Simulation summary

| Crystal | Symmetry | Case | Theory | Remark | Result | experiment |
|---|---|---|---|---|---|---|
| MoCo2 | Fd-3m, no. 227 | - | r2SCAN+rVV10 | - | density of states within about 0.2 eV of the Fermi level 0.964 states/eV per atom; spin polarisation near the Fermi level -11.03 %; largest spin moment on one atom 1.734 μB | - |
| Nb2CP | Pmc21, no. 26 | at a pressure of 4.5 GPa | r²SCAN | - | volume 13.9 Å³ per atom | - |
| YSc2In2N5 | R3m | - | MACE-MPA-0 (machine-learned potential) | - | volume 12.7 Å³ per atom | - |
| cinnabar-type HgSe | - | +4.5% (10-10) biaxial strain, out-of-plane dimension fixed | r2SCAN+D3(BJ) | - | energy relative to the unstrained cell 15.35 meV/atom; mean in-plane stress, positive in tension 1.796 GPa | - |
| HgIn2As2Br2 | C2, no. 5 | shear strain of +3.38% between the [001] and [010] directions | PW91 | - | hole mass (harmonic mean over directions) 0.639 m_e; energy relative to the unstrained cell 1.389 meV/atom; shear stress 0.395 GPa | - |
| Li2ScYS4 | C2/m, no. 12 | - | MS2 | - | volume 19.0 Å³ per atom | - |
| HfTiGeSi3 | C2 | +2.4% biaxial strain in the (001) plane | PW91 | - | density of states within about 0.2 eV of the Fermi level 0.352 states/eV per atom | - |
| Ga2AsCl | Pmn21, no. 31 | - | GGA-PBEsol | - | theoretical band gap 0.00 eV | - |
| ScPO4 | I-4, no. 82 | with the lattice vectors of AlPO4 | MACE-MPA-0 (machine-learned potential) | without LO-TO splitting | highest zone-center phonon frequency 985 cm⁻¹ | - |
| KLaHfZrO6 | I-4, no. 82 | - | r²SCAN | - | theoretical smallest direct gap 4.385 eV | - |
| KLaZr2O6 | Pmm2 | at 2 GPa | GGA-PBEsol | - | volume 13.8 Å³ per atom | - |
| ordered TiTaSi1.5Ge0.5 | Pmm2, no. 25 | (001) in-plane biaxial strain of +1.2% | GGA-PBEsol | - | volume 15.4 Å³ per atom | - |
| ordered GeS0.4Se0.6 | Immm, no. 71 | at a pressure of 2 GPa | GGA-PBEsol | - | theoretical band gap 0.00 eV | - |
| TiSi | P4/nmm, no. 129 | - | GGA-PBEsol | without LO-TO splitting | highest zone-center phonon frequency 284 cm⁻¹ | - |
| Gd3NbSb5 | P63/mcm, no. 193 | - | PBE+U | - | lattice constant a 9.325 Å; lattice constant c 6.220 Å | - |
| Sr2ZnWO6 | P21/c, no. 14 | (001) in-plane biaxial strain of +0.75% | GGA-PBE | - | longest distance from W to its first shell of neighbours 1.941 Å; strain normal to the (001) plane -0.829 % | - |
| CuGe2N3 | Cmc21 | -2.4% biaxial strain in the (001) plane | GGA-PBE | - | density of states within about 0.4 eV of the Fermi level 0.036 states/eV per atom; energy relative to the unstrained cell 14.99 meV/atom; mean in-plane stress, positive in tension -8.345 GPa | - |
| CaPbNb2O6 | P4/mmm, no. 123 | - | GGA-PBEsol | - | volume 12.9 Å³ per atom | - |
| Fe5Pt3Ni2 | P4/mmm, no. 123 | at a pressure of 2.5 GPa | GGA-PBEsol | - | net magnetic moment 1.58 μB per atom | - |
| BiSbSe3 | - | free-standing 2D crystal | HSE06@PBE | - | electron affinity 4.88 eV | - |
| MnPdOSe | Cm, no. 8 | - | GGA-PBEsol | - | density of states within about 0.4 eV of the Fermi level 0.538 states/eV per atom; largest spin moment on one atom 3.013 μB | - |
| SrAl2GeO6 | P4/mmm, no. 123 | at a pressure of 2 GPa | LDA+SOC | - | volume 9.9 Å³ per atom | - |
| rhodochrosite (MnCO3) | R-3c | +2% biaxial strain in the (10-10) plane, other dimensions held | GGA-PBEsol | - | largest spin moment on one atom 4.477 μB; energy relative to the unstrained cell 5.143 meV/atom; mean in-plane stress, positive in tension 4.339 GPa | unstrained MnCO3 (calcite, R-3c): ordered moment = 5 μB (for Mn) |
| NaLiNb2Se6 | R32 | at 6 GPa | AM05 | doubtful | density of states within about 0.2 eV of the Fermi level 0.189 states/eV per atom | - |